Calculated properties

Task: estimate the HSE06 on r²SCAN geometries result for an In atom (bonded to 5 O and 1 H; to 6 O without the defect; 2.01 Å from the defect) at interstitial H (charge -1; as H on metal; nearest metals In at 1.8 Å, In at 2.0 Å, In at 2.9 Å, In at 3.0 Å and Ga at 3.0 Å) in a-InGaZnO (In:Ga:Zn = 4:1:1) (remark: such values missed their lab check, which had only other elements; a learned potential made the glass; usually not the lowest form at this charge; the sign means little, as η is near 1).
Answer: quadrupole coupling C_Q of ¹¹⁵In -169 MHz

Q: What does DD-RSH-CAM give for a substitutional As impurity at the O site in α-quartz silicon(IV) oxide?
A: The distance from the As atom to its nearest neighbour, O (charge +2) is 2.00 Å, the displacement of the As atom from the lattice site (charge +2) is 1.08 Å, the distance from the As atom to its nearest neighbour, O (charge +1) is 2.01 Å, the displacement of the As atom from the lattice site (charge +1) is 1.12 Å, the distance from the As atom to its nearest neighbour, Si (charge 0) is 2.24 Å and the displacement of the As atom from the lattice site (charge 0) is 0.82 Å.

Task: estimate the ωB97M-V//ωB97X-D3(BJ) result for GeH2(OH)2⁻(g) → GeH2(OH)⁻(g) + OH(g) (remark: not checked against measurements; the ion is at best metastable).
Answer: dissociation energy at 0 K 2.09 eV

Q: What does r²SCAN+rVV10 give for a freestanding (111)-oriented Hf0.5Zr0.5O2 thin film 5 cation layers thick, cut from the ferroelectric orthorhombic Pca2_1 phase (polar axis c, Hf and Zr in alternate planes, with 3 H2O taken up on each face and 1 × (H⁺ taken off on the positive face and H⁺ added on the negative face) per 45 Å² cell) (remark: not checked against measurements; sensitive to the arrangement of H)?
A: The vacuum level at the polarization's positive face minus that at its negative face is 0.99 eV and the change in ionisation energy from the bare film (from the bulk band edge, mean of both faces) is -0.73 eV.

Q: What does r²SCAN with HSE06 band edges give for interstitial Mn in β-Ga2O3 (C2/m) (remark: a lower state may be missing; less sure for a partly filled d or f shell; an unsure finite-size correction; the host's gap may be too narrow)?
A: The transition level above valence band (+4/+2) is 1.88 eV and the transition level below conduction band (+4/+2) is 2.32 eV.

Task: estimate the ωB97M-V//ωB97X-D3(BJ) result for cleavage of free SiOCl(OH)⁺ into SiOCl and OH with the charge remaining on SiOCl (remark: not checked against measurements).
Answer: dissociation energy at 0 K 4.03 eV

Q: What does harmonic transition-state theory on optB88-vdW//rev-vdW-DF2 give for the step with initial state cyclo[CCCCHCHCH]* and final state CCHCHCHCC* on Mo (321) (remark: the same calculation in rev-vdW-DF2 missed its lab check on barriers; the barrier may be too low, as DFT didn't follow the whole path)?
A: The log10 of the forward rate constant in s⁻¹ (200 °C) is 7.6, the log10 of the forward rate constant in s⁻¹ (300 °C) is 8.5, the log10 of the forward rate constant in s⁻¹ (400 °C) is 9.2 and the log10 of the backward rate constant in s⁻¹ (300 °C) is 0.4.

Q: What does r2SCAN give for a substitutional S impurity at the O site in indium gallium zinc oxide (InGaZnO4) (P2/m) (with its cations ordered, on the O site with 1 Ga + 3 In neighbours at a mean 2.15 Å, net spin 0 μB at charge +6 and 1 μB at charge +5, in a metastable form at charge +6) (remark: it has rearranged away from the named sites; the same atoms are lower as another defect; one charge is never the lowest (negative U); an unsure charge correction; the carrier changes its orbital on the way; from an extrapolated curve; such barriers missed their lab check, and real ones can be far lower)?
A: The classical capture barrier from the configuration-coordinate curves (electron capture at charge +6) is 0.00 eV, the Marcus capture barrier (electron capture at charge +6) is 0.00 eV, the classical capture barrier from the configuration-coordinate curves (hole capture at charge +5) is 0.48 eV and the Marcus capture barrier (hole capture at charge +5) is 0.34 eV.

Task: estimate the r²SCAN+rVV10 result for aniline adsorbed on θ-TaN(0001), with a full layer of NH in the places of the next N (coverage 1.12 per nm², intact) (remark: an idealized termination).
Answer: shortest nonbonded distance from adsorbate C to surface H 2.63 Å

Task: estimate the transition-state theory on ωB97M-V//r²SCAN+rVV10 with a CCSD(T) cluster correction result for the reaction AsH3(g) + H* → AsH2* + H2(g) (exchange with a surface group; the two bonds swap partners) at a surface Si atom on H-covered Si(110) (1.25 nm² cell) (remark: not checked against measurements).
Answer: log10 of the rate of crossing the barrier in s⁻¹ (from the gas at 1 Torr, per free site, 400 °C) -13.9, log10 of the rate of crossing the barrier in s⁻¹ (from the gas at 1 Torr, per free site, 600 °C) -9.9, log10 of the rate of crossing the barrier in s⁻¹ (from the gas at 1 Torr, per free site, 800 °C) -7.4 and log10 of the rate of crossing the barrier in s⁻¹ (from the gas at 1 Torr, per free site, 1000 °C) -5.6

Task: estimate the PBEsol ΔSCF on HSE06 geometries result for a Zr atom (bonded to 7 O at 1.97 to 2.54 Å; 2.2 Å from the defect's centre; 1.3 Å into the orthorhombic Hf0.5Zr0.5O2 from the interface) at an O vacancy (charge +2; 0.4 Å into the orthorhombic Hf0.5Zr0.5O2 from the interface) in a stack of amorphous SiO2 with an orthorhombic Hf0.5Zr0.5O2(100) overlayer (remark: atoms' shifts narrowly missed their lab check; one small model of the interface; the alloy is an ordered stand-in; atoms move off their sites).
Answer: core-level Zr 3d binding-energy shift (relative to the mean line inside the orthorhombic Hf0.5Zr0.5O2 without the defect) 0.08 eV, initial-state part of the Zr 3d shift (relative to the mean line inside the orthorhombic Hf0.5Zr0.5O2 without the defect) -0.06 eV and final-state (screening) part of the Zr 3d shift (relative to the mean line inside the orthorhombic Hf0.5Zr0.5O2 without the defect) 0.14 eV

Task: estimate the r²SCAN+rVV10 result for the reaction SbH3(g) → SbH2* + H* (dissociative adsorption) at the two atoms of one dimer (bare Ge and bare Ge) on clean Si(001)-2×1 (2.36 nm² cell).
Answer: length of the new Sb-Ge bond in the product 2.64 Å and length of the new H-Ge bond in the product 1.54 Å

Q: What does rev-vdW-DF2//r²SCAN+rVV10 give for the reaction C2H3O2* + H2O → AcOH + OH* at a full inhibitor layer of acetic acid (bound by AcOH + OH* → C2H3O2* + H2O; 4.1 per nm²) on amorphous TiO2 with 4.1 OH/nm² (1.46 nm² cell) (remark: r2SCAN+rVV10 missed its lab check on layers' densities and losses; one patch of a glass that a learned potential made)?
A: The transition-state energy (relative to the separated reactants) is -0.67 eV, the reaction energy (from the separated reactants to the adsorbed products) is -0.71 eV, the reaction energy (from the separated reactants to the separated products) is 0.46 eV and the desorption energy of the gaseous product is 1.17 eV.

Task: estimate the PBEsol result for the asymmetric 57° intergranular boundary (6 -1 -5 -9)/(-2 5 -3 -11) in Ru (hcp) (remark: not checked against measurements).
Answer: grain boundary energy 2.22 J/m²

Q: What does harmonic transition-state theory on optB88-vdW//rev-vdW-DF2 give for CH3CHCH(a) → CH3CCH(a) + H(a) on the Al-terminated (110) face of Al3Ti (remark: the same calculation in rev-vdW-DF2 missed its lab check on barriers)?
A: The log10 of the forward rate constant in s⁻¹ (200 °C) is 6.6, the log10 of the forward rate constant in s⁻¹ (300 °C) is 7.6, the log10 of the forward rate constant in s⁻¹ (400 °C) is 8.4 and the log10 of the backward rate constant in s⁻¹ (300 °C, per site at unit coverages) is 7.2.

Task: estimate the rev-vdW-DF2 result for solid Zr(C15H39N4Si3)(NHtBu) (C15H39N4Si3 has SMILES C[Si](C)(C)[N-]CCN(CC[N-][Si](C)(C)C)CC[N-][Si](C)(C)C) (molecular crystal, space group Cc, 2 formula units per primitive cell, an ordered model of a disordered crystal) (remark: this method missed its lab check on differences between like compounds; this functional's sublimation energies depend on the pseudopotentials).
Answer: static sublimation energy (no vibrations) 140.6 kJ/mol, sublimation enthalpy at 298 K (estimated as the static energy minus 2RT) 135.6 kJ/mol, energy to separate the crystal into unrelaxed molecules 148.1 kJ/mol and energy change of a free molecule on relaxing from its shape in the crystal -7.5 kJ/mol

Task: estimate the LDA on PBEsol geometries result for O atoms randomly occupying interstitial sites in nickel monoaluminide (NiAl) (Pm-3m) (11.8 per 100 lattice sites).
Answer: density of states at the Fermi level 0.37 states/(eV atom)

Task: estimate the ωB97M-V//ωB97X-D3(BJ) result for F⁺ fragment ion production via e⁻ + GeFCl2 → GeCl2 + F⁺ + 2e⁻ in the gas phase (remark: not checked against measurements).
Answer: thermochemical threshold energy at 0 K 20.54 eV

Q: What does r2SCAN give for H at the Cu(111)/Ti(0001) coincidence interface (one solute atom per 0.66 nm², matched at 4:3 surface cells, rotated by 30°, Ti strained by -0.6% and -0.6%) (remark: this method missed its lab check; an idealized interface, with no sites tried inside the Ti; the conductor would break within itself first)?
A: The Rice-Wang change in the work of separation per solute atom (negative if embrittling) (solute on the Cu fracture surface) is 0.14 eV and the change in the work of separation per area (solute on the Cu fracture surface) is 0.03 J/m².

Task: estimate the r²SCAN on r²SCAN+rVV10 geometries result for a free-standing α-Al2O3(0001) thin film (corundum, R-3c, 8 cation layers) (indexed on a 4.8 × 4.8 × 13.0 Å cell, at -2% biaxial strain, bare) (remark: not checked against measurements).
Answer: surface energy (mean of both faces, relative to the equally strained crystal) 2.2 J/m2, energy relative to the bulk α (corundum, R-3c) phase without strain 357.9 meV per cation, energy of the equally strained crystal that it was cut from relative to the bulk α (corundum, R-3c) phase without strain 38.0 meV per cation and magnitude of the difference between its faces' vacuum levels 0.00 eV

Task: estimate the LDA result for wurtzite-type Al0.75Sc0.25N doped with zinc on 2.08% of the cation sites and oxygen on 2.08% of the anion sites (stress-free, one quasi-random Al35Sc12ZnN47O cell) (remark: the same calculation in r2SCAN+rVV10 missed its lab check).
Answer: optical permittivity perpendicular to c 5.15 and optical permittivity along c 5.39

Q: What does PBE0-D3(BJ) give for the gas-phase reaction MoH5 → MoH4 + H?
A: The Mo-H distance to the leaving ligand in the reactant is 1.702 Å, the total Wiberg-Mayer bond order to the leaving ligand is 0.95, the relaxed force constant of the bond that breaks is 209 N/m, the Bader charge on the leaving ligand in the reactant is -0.38 e and the electronic dissociation energy to unrelaxed fragments is 261 kJ/mol.

Q: What does PBEsol give for antipolar orthorhombic (Pbca) Hf0.5Zr0.5O2 with Ce on 6.25% of the cation sites (clamped to the polar phase's (001) plane at +1% biaxial strain, in its own lowest orientation, one quasi-random Hf15Zr15Ce2O64 cell) (remark: not checked against measurements)?
A: The shortest edge of the pseudocubic cell is 4.998 Å, the middle edge of the pseudocubic cell is 5.112 Å and the longest edge of the pseudocubic cell is 5.313 Å.

Task: estimate the ωB97M-V/SMD//B3LYP-D4 with 12 explicit outer waters plus a DLPNO-CCSD(T) correction found without them result for the aqueous half-reaction [Pt(OH)3(H2O)3]⁺ + 2 H⁺ + 2 e⁻ ⇌ [Pt(OH)(H2O)3]⁺ + 2 H2O (remark: the method's mean absolute error on like measurements is 0.09 V).
Answer: standard reduction potential vs SHE 0.91 V

Q: What does rev-vdW-DF2 give for Sb in place of one Ru atom 0.2 Å below the Ru/Si-terminated CsCl-type RuSi(110) surface (Sb relaxes off the site) (remark: metastable, as the impurity lies lower away from the site)?
A: The height of Sb above the clean surface's top atoms is 1.70 Å, the displacement of Sb from the lattice site is 2.10 Å, the distance from Sb to the nearest Ru is 2.67 Å, the distance from Sb to the nearest Si is 2.75 Å, the Bader charge of Sb is 0.14 e and the largest displacement of a host atom is 0.19 Å.

Task: estimate the binary-encounter-Bethe (BEB) theory on Hartree-Fock orbitals with an ωB97M-V threshold result for gaseous AuMe(CO) (name: carbonyl(methyl)gold) (remark: not checked against measurements; Hartree-Fock's electronic state may differ from DFT's).
Answer: total electron-impact ionization cross section at 70 eV 11.0 Å², total electron-impact ionization cross section at 100 eV 11.0 Å², total electron-impact ionization cross section at 200 eV 9.09 Å², total electron-impact ionization cross section at 500 eV 5.55 Å² and total electron-impact ionization cross section at 1000 eV 3.42 Å²

Q: What does RPBE//rev-vdW-DF2 give for the reaction Ta((CH3)3CN)(N(CH3)2)3(g) + 9/2 [AlH(CH3)2]2(g) → Al3Ta(s) + 6 Al(CH3)3(g) + (CH3)3CNH2(g) + 3 CH3NCH2(g) + 5 H2(g) (remark: this method missed its lab check, putting depositions too far uphill)?
A: The electronic reaction energy is 4.53 eV, the reaction free energy with each gas at 1 bar (200 °C) is -2.63 eV, the reaction free energy with each gas at 1 bar (300 °C) is -3.97 eV and the reaction free energy with each gas at 1 bar (400 °C) is -5.32 eV.

Task: estimate the HSE06 result for interstitial O in a stack of amorphous SiO2 between Ru(0001) electrodes with 1.1 more O per nm² (1.2 Å from the electrode's outer plane at interface 1, 10.5×10¹³ per cm²) (remark: one site in one model; only metastable here; run without spin; only its sign was checked against measurements).
Answer: shift of the electron barrier (positive if the effective work function rises) 0.15 eV

Task: estimate the HSE06 result for the N-H pair (N_O–H_i) in monoclinic zirconium(IV) oxide (charge +1, spin 1/2, on the O site with 3 Zr at a mean 2.09 Å, about C1 symmetry, nucleus: O with 3 Zr at 2.07 to 2.15 Å, 2.67 Å from the atom with the most spin) (remark: this charge is never the stable one).
Answer: isotropic ¹⁷O hyperfine coupling a -3.26 MHz, axial ¹⁷O hyperfine coupling b (A∥ = a + 2b) -3.18 MHz, quadrupole coupling eQVzz/h of ¹⁷O 0.93 MHz, field-gradient asymmetry η 0.34, net spin on the atom (in its Voronoi cell) 0.016 electrons and net s spin on the atom (in its PAW sphere) 0.001 electrons

Task: estimate the HSE06-D3(BJ)//r²SCAN+rVV10 result for the reaction O-H* + Ru(tmm)(CO)3 → O-Ru(CO)3(tmm·H)* (Ru(tmm)(CO)3 = tricarbonyl(trimethylenemethane)ruthenium) at a full inhibitor layer of ethanol (bound by EtOH + OH* → C2H5O* + H2O; 5.9 per nm²), less one molecule per cell, on amorphous HfO2 with 6.7 OH per nm² (1.19 nm² cell) (remark: not checked against measurements; one patch of a glass that a learned potential made).
Answer: reaction energy (from the separated reactants to the adsorbed products) 1.31 eV

Q: What does r²SCAN-D4/SMD//B3LYP-D4 with 12 explicit outer waters give for the aqueous half-reaction [Cu(C3H4N2)2(H2O)3]²⁺ + e⁻ ⇌ [Cu(C3H4N2)2]⁺ + 3 H2O (ligand, in any protonation state: imidazole) (remark: the method's mean absolute error on like measurements is 0.30 V)?
A: The standard reduction potential vs SHE is 0.14 V.

Task: estimate the transition-state theory on optB88-vdW//r²SCAN+rVV10 result for the reaction O-H* + HfCl4 → O-HfCl3* + HCl at a full inhibitor layer of (dimethylamino)trimethylsilane (bound by SiMe3(NMe2) + H* → SiC3H9* + C2H7N; 2.7 per nm²), less one molecule per cell, on amorphous WO3 with 4.1 OH/nm² (model of the native oxide on W) (1.46 nm² cell, gas at 10 Pa) (remark: not checked against measurements; from a constrained structure, not a true saddle; one patch of a glass that a learned potential made; with estimated vibrations).
Answer: log10 of the net rate per site in s⁻¹, ignoring competing reactions (150 °C) -6.7, log10 of the net rate per site in s⁻¹, ignoring competing reactions (250 °C) -5.3 and log10 of the net rate per site in s⁻¹, ignoring competing reactions (350 °C) -4.6